## single Ni adatom on H/Ru(0001) (θ_H = 1 ML in fcc hollows)
rev-vdW-DF2 results
remark: the same calculation in r2SCAN+rVV10 missed its lab check on metal adatoms; the program warned about an electronic state
adatom binding energy relative to the free atom (negative = bound): -3.534 eV

## missing O atom near the interface of amorphous HfO2 with amorphous InGaZnO4, 1.1 Å into the amorphous HfO2 from interface 1
DFT (r2SCAN) results
remark: one site in one model; one charge is only metastable; the same calculation in HSE06 missed its lab check
ε(+1/0) − E_VBM, a-InGaZnO4: 3.08 eV

## Si0.5Ge0.5(100)-(2×1) surface, each dimer atom capped by one H, etch step (*Ge)Ge(OH)3 + H2O(g) → *GeH + Ge(OH)4(g) (H2O breaking the last Ge-Ge back bond; once the site has reacted with 2 H2O), 1.22 nm² cell
r2SCAN+rVV10 results
remark: not checked against measurements; one random arrangement of the alloy
initial-state adsorption energy E_ads (negative values indicate binding): -0.48 eV
reaction energy from the separated reactants to the separated products: 0.24 eV
final-state energy before desorption, relative to the separated reactants: -0.27 eV
product desorption energy: 0.51 eV

## dinickel silicide [Pnma, No. 62], off-center O on Si's site
PBEsol + defect scattering theory results
remark: not checked against measurements
Δρ0,avg/c in the dilute limit: 30.0 μΩ cm per at.%

## elemental silicon, substitutional iridium impurity, charge 0, spin 1/2, about C3v symmetry, nucleus: Si with 4 Si at 2.35 to 2.36 Å, 7.62 Å from the atom with the most spin, mean of 3 alike
hybrid DFT (HSE06) results
Voronoi atomic spin population ρ: 0.008 electrons
s-projected spin magnetization within the atom's PAW sphere: 0.001 electrons
atomic p spin population ρp (PAW sphere): 0.003 electrons

## polar orthorhombic (Pca21) HfO2, (111) film at +1% biaxial strain, uniform polarization reversal with oxygen crossing the cation planes, through Pbcm
DFT-PBEsol results
remark: not checked against measurements
transition-state energy for polarization switching, relative to the initial polar state: 179.5 meV per formula unit
Ps along c (ΔP/2): 69.0 μC/cm²

## Mo(CO)2(NO)* fragmentation step giving Mo(CO)(NO)* + CO* on an Mo(110) slab
rev-vdW-DF2 results
remark: this method missed its lab check; the barrier may be far too high, as the path may not begin at the reactant's lowest pose
activation energy (Ea) relative to the adsorbed reactant state: 0.53 eV

## gas-phase negative ion formation via e⁻ + GeClBr2 → GeBr2⁻ + Cl
PBE0-D3(BJ)//ωB97X-D3(BJ) results
remark: not checked against measurements
reaction threshold energy from thermochemistry at 0 K: 0.47 eV

## a-In2O3, In atom (bonded to 5 O; 2.63 Å from the defect) at interstitial H (charge +1; as a hydroxyl; nearest metals In at 2.6 Å, In at 2.6 Å, In at 2.6 Å, In at 3.1 Å and In at 3.5 Å)
HSE06 on r2SCAN geometries results
remark: such values missed their lab check, which had only other elements; a learned potential made the glass
C_Q(¹¹⁵In): 215 MHz

## isolated system of one neutral arsenic atom and one neutral silver atom, lowest electronic state found, the interaction energy over the bare nuclei's repulsion
scalar-relativistic r2SCAN results
remark: not checked against measurements
screening function at r = 1.4 Å: 0.00162
screening function at r = 1.5 Å: 0.00106
screening function at r = 1.6 Å: 0.000662
screening function at r = 1.8 Å: 0.000188
screening function at r = 2 Å: -4.51e-05
screening function at r = 2.2 Å: -0.000152

## one Al atom on free-standing monolayer InSe with one Se vacancy in the upper face, where it lands from above, in a periodic sheet of 63 atoms
r2SCAN+rVV10 results
highest occupied level relative to vacuum on the atom side: -4.88 eV
E_LUMO − E_vac (atom side): -4.42 eV

## interstitial H atom near the interface of Al0.5Ga0.5N strained in-plane to GaN(0001), 5.3 Å into the GaN from interface 1, the Ga face, (0001), of GaN against Al0.5Ga0.5N, bonded to 1 N at charge +1, bonded to 3 Ga at charge -1
hybrid DFT (HSE06) results
remark: one site in one model; shallow levels aren't counted
most stable defect charge state with the Fermi energy at the valence-band maximum of GaN: 1 e
stable defect charge state at EF = EC of GaN: -1 e

## the aqueous cleavage of the Si-Br bond of SiH2(SiH3)-Br (a cluster model of silicon after a halogen's etch) by HF, 3 further explicit waters, etchant at 1 mol/L, associative path
PBE0-D3(BJ)/SMD//B3LYP-D4 results
remark: this method missed its lab check; no saddle was found, so a constrained structure stands in for it
Gibbs free energy of TS2 (Si–Br bond cleavage) relative to the separated reactants at 25 °C: 37.1 kJ mol⁻¹

## amorphous In-Ga oxide (In:Ga = 1:1), O atom (bonded to 1 In and 2 Ga; to 2 In and 2 Ga without the defect; 2.83 Å from the defect) at an O vacancy (charge 0; the missing O was bonded to 2 In and 1 Ga; nearest metals Ga at 1.5 Å, In at 1.7 Å, In at 2.7 Å, Ga at 3.1 Å and Ga at 3.2 Å)
LAK on r2SCAN geometries results
remark: such values missed their lab check; a learned potential made the glass
nuclear quadrupole coupling constant C_Q of ¹⁷O: 4.16 MHz

## In-Ga-Zn oxide (amorphous, 2:1:2 metal atomic ratio), In atom (bonded to 5 O at 2.12 to 2.25 Å), defect-free, quenched sample 2
LAK on r2SCAN geometries results
remark: such values missed their lab check, which had only other elements; a learned potential made the glass
C_Q(¹¹⁵In): -177 MHz

## NH2/NH-terminated amorphous Si3N4 (4.3 NH2/nm², 4.3 NH/nm²), bis(cyclopentadienyl)ruthenium adsorbed on a full inhibitor layer of acetylacetone (enol) (bound by Hacac + NH2* → C5H7O2* + NH3; 3.4 per nm²), 1.16 nm² cell
transition-state theory on r2SCAN+rVV10 results
remark: not checked against measurements; one patch of a glass that a learned potential made; the slab has a lower form; with estimated vibrations
activation energy of non-dissociative desorption at 250 °C (Arrhenius): 0.52 eV
log10 of the desorption prefactor of the molecularly adsorbed species in s⁻¹ at 250 °C: 16.3
lg(k_des/s⁻¹), molecular desorption, T = 150 °C: 10.0
lg(k_des/s⁻¹), molecular desorption, T = 250 °C: 11.3
lg(k_des/s⁻¹), molecular desorption, T = 350 °C: 12.1

## ordered Hf0.5Zr0.5O2 [Pc, No. 7], silicon incorporated on the hafnium sublattice, polar orthorhombic phase, Hf and Zr in alternate (001) planes, charge 0, atom: O with 1 Si at 1.71 Å, 2 Zr at 2.17 to 2.37 Å and 1 Hf at 2.22 Å, 1.7 Å from the defect
HSE06 ΔSCF on r2SCAN geometries results
remark: such values missed their lab check
O 1s core-level shift relative to the same site in the perfect crystal: 1.71 eV
O 1s core-level binding energy shift relative to the average over O sites in the perfect crystal: 1.47 eV

## indium gallium zinc oxide [P2/m, No. 10], fluorine incorporated on the oxygen sublattice next to lithium incorporated on the zinc sublattice, Ga and Zn ordered in rows, charge +2, spin 1, on the O site with 3 In and 1 Zn at a mean 2.12 Å, about C1 symmetry, nucleus: F with 1 Li at 2.04 Å and 3 In at 2.29 to 2.33 Å, part of the defect, 2.79 Å from the atom with the most spin
DD-PBE0 on HSE06 geometries results
isotropic ¹⁹F hyperfine coupling constant: 0.22 MHz
¹⁹F axial hyperfine parameter (A∥ − a_iso)/2: -5.57 MHz
Voronoi atomic spin population ρ: 0.007 electrons

## gas-phase reaction La(Me-amd)3 + H2O → La(OH)(Me-amd)2 + HMe-amd, Me-amd: N,N'-dimethylacetamidinato
transition-state theory on PBE0-D3(BJ) results
remark: not checked against measurements; the saddle lies below the separated products; the reactants first form a complex; the barrier from the reactants' complex may be much higher
lg(k′/s⁻¹) at 300 °C and 100 Pa coreactant partial pressure, pseudo-first-order: 6.1
lg(k′/s⁻¹) at 400 °C and 100 Pa coreactant partial pressure, pseudo-first-order: 5.2

## P in place of one Si atom 5.4 Å below the Si-terminated C49-TiSi2(021) surface, axes a < c < b
RPBE on rescaled rev-vdW-DF2 geometries results
remark: the same calculation in rev-vdW-DF2 missed its lab check on pure metals; the real surface would probably be partly covered by its own adatoms
substitution energy of P for Si (P referenced to gas-phase PH3 minus 3/2 H2, Si to solid Si): -0.10 eV

## amorphous In-Ga-Zn oxide (In:Ga:Zn = 3:2:1), Ga atom (bonded to 4 O; 3.51 Å from the defect) at interstitial H (charge -1; as a hydroxyl; nearest metals In at 2.6 Å, In at 2.7 Å, In at 2.9 Å, In at 2.9 Å and Ga at 3.2 Å)
LAK on r2SCAN geometries results
remark: such values missed their lab check; a learned potential made the glass; it may ionize in a larger cell; metals trap two of the electrons, and in HSE06 such forms are almost never as stable as charge +1
C_Q(⁷¹Ga): -8.7 MHz

## polar o-phase (Pca21) Hf0.5Zr0.5O2 (001) film with 6 layers of metal ions and vacuum on both sides, polar axis c, Hf and Zr in alternate planes, 1×2 cell, with 2 × (OH⁻ added on the positive face and H⁺ added on the negative face), doped with 1 Ti for Hf per 53 Å² cell, dopants in the outermost cation layer at the polarization's positive face
PBEsol on r2SCAN+rVV10 geometries results
remark: the same calculation in r2SCAN+rVV10 missed its lab check
ΔE_seg(Ti) referenced to the slab centre (favourable if < 0): -0.880 eV per Ti

## Ca/Mo co-substituted Pca2₁ HfO2 (Ca on 6.25% of cation sites, Mo on 6.25% of cation sites), stress-free, one quasi-random Hf28Ca2Mo2O64 cell, uniform polarization reversal with the polar and spacer layers swapping roles
DFT (r2SCAN) results
remark: not checked against measurements; another path to the same state is lower
transition-state energy for polarization switching, relative to the initial polar state: 37.8 meV per formula unit

## rearranged form of α-cristobalite SiO2(101) with NH2, recoil ejection of O from the surface, kick along the outward normal to the O atom, which has 2 O-Si bonds to the surface and lies 2.29 Å below the highest atom, 1.63 nm² cell at 0 K, one trajectory after a recoil of 12.33 eV
r2SCAN molecular dynamics results
backward pull on the O atom 56.78 fs into the trajectory: 0.25 eV/Å
backward pull on the O atom 70.28 fs into the trajectory: 0.03 eV/Å
backward pull on the O atom 83.78 fs into the trajectory: 0.06 eV/Å

## CHCN* → CH* + CN* on Si-terminated NiSi2(111)
harmonic transition-state theory on RPBE//rev-vdW-DF2 results
log10 of the forward rate constant in s⁻¹ at 200 °C: -5.8
log10 of the forward rate constant in s⁻¹ at 300 °C: -2.5
log10 of the forward rate constant in s⁻¹ at 400 °C: -0.2
log10(k_rev/s⁻¹) at 300 °C, per site at unit coverages: 2.2

## the gas-phase dissociation HfMeF → HfMe + F
B2GP-PLYP-D3(BJ)//ωB97X-D3(BJ) results
remark: not checked against measurements; the spin-orbit correction may lower a closed shell slightly too much
bond dissociation energy (BDE) at 0 K: 6.84 eV

## gaseous GaMe2(hfac), name: (hexafluoroacetylacetonato)dimethylgallium
PBE0-D3(BJ)//ωB97X-D3(BJ) results
remark: not checked against measurements
vertical IE: 9.29 eV
IE_ad: 8.86 eV
vertical electron affinity: 1.42 eV
electron affinity (adiabatic): 1.99 eV
anion VDE: 2.51 eV

## step RhCl(CO)2* + O* → RhCl(CO)* + CO2* on Rh(111) with a preadsorbed O coverage of 6.0 nm⁻², 1.01 nm² cell
harmonic transition-state theory on RPBE//rev-vdW-DF2 results
remark: the layer rearranges into a higher form than its reference, and a lower one may exist; the barrier may be too low, as DFT didn't follow the whole path; may be too fast, as any rise to the separated fragments isn't counted
log10(kf/s⁻¹) at 200 °C, per site at unit coverages: -2.7
log10(kf/s⁻¹) at 300 °C, per site at unit coverages: 0.1
log10(kf/s⁻¹) at 400 °C, per site at unit coverages: 2.0

## gaseous VO2(OH), name: hydroxodioxovanadium
r2SCAN-D4//ωB97X-D3(BJ) results
remark: not checked against measurements
vertical electron affinity: 1.98 eV
electron affinity (adiabatic): 2.32 eV

## the gas-phase reaction SiH(NMe2)3 + H2O → SiH(NMe2)2(OH) + HNMe2
PBE0-D3(BJ) results
size of the imaginary frequency along the reaction coordinate at the transition state: 930 cm-1
breaking O-H bond length in the transition state: 1.180 Å
breaking Si-N bond length in the transition state: 1.875 Å
forming N-H bond length in the transition state: 1.295 Å
forming Si-O bond length in the transition state: 2.129 Å

## first transition state in the aqueous cleavage of the Ge-Si bond of Ge(SiH3)(OH)2-SiH3 (a cluster model of SiGe) by two HF, 3 further explicit waters, etchant at 1 mol/L, its parts already together, direct path with no adduct; at this point: Ge-F forms and Ge-Si breaks
ωB97M-V/SMD//B3LYP-D4 results
WBI of the Ge–Si bond to the leaving group: 0.08
IAO net charge q(Ge) of the central atom: 1.34 e
IAO atomic charge on the departing Si atom: -0.26 e
Ge-F Wiberg bond order (forming bond): 0.58

## gas-phase ligand exchange Al(CH3CH(CH3)O)(CH3)2 + Zn(C2H5)2 → Al(C2H5)(CH3)2 + Zn(CH3CH(CH3)O)(C2H5)
collision-limit rate theory on CCSD(T)//ωB97X-D3(BJ) results
remark: not checked against measurements; no saddle was found, and the real rate may be far lower
base-10 logarithm of an upper limit to the limiting high-pressure rate constant k∞ in cm³ molecule⁻¹ s⁻¹ at 100 °C: -20.5
base-10 logarithm of an upper limit to the limiting high-pressure rate constant k∞ in cm³ molecule⁻¹ s⁻¹ at 200 °C: -18.1
base-10 logarithm of an upper limit to the limiting high-pressure rate constant k∞ in cm³ molecule⁻¹ s⁻¹ at 300 °C: -16.6
base-10 logarithm of an upper limit to the limiting high-pressure rate constant k∞ in cm³ molecule⁻¹ s⁻¹ at 400 °C: -15.4